Calculated properties

[PBE0] Ca₅Sc₂O₈ [C2/m, #12]: magnetic moment = 0.0 μB per atom
[r2SCAN meta-GGA] V₄Mo₃Tc [Pmmm, #47], (1 2 0)-oriented surface: surface energy per unit area = 2.9 J/m²
[r2SCAN meta-GGA] NdGeSbO₆ [P312, #149] (remark: 4f moments left out): magnetic moment = 0.0 μB per atom
[r2SCAN+rVV10] Mg₂Cd₂OF₆ [Fd3̄m, #227], (2 1 1)-oriented surface: surface energy per unit area = 1.3 J/m²
[HSE06 hybrid DFT] Mg₃Al₆Si₂C₈ [P2₁/c, #14]: calculated band gap = 2.7 eV
[r2SCAN meta-GGA] Ca5Pb2O8 [Immm]: compression modulus = 100 GPa
[RPBE] NiRh₃ [P6₃/mmc, #194], (0001)-oriented surface: ΔE_N (RPBE) = -0.32 eV, ΔE_O (RPBE) = 0.44 eV, ΔE_N* − ΔE_O* (RPBE) = -0.76 eV
[HSE06 hybrid DFT] Ba₂AgGaO₄ [P4/mmm, #123]: calculated minimum direct band gap = 3.06 eV, calculated E_g (with SOC) = 2.67 eV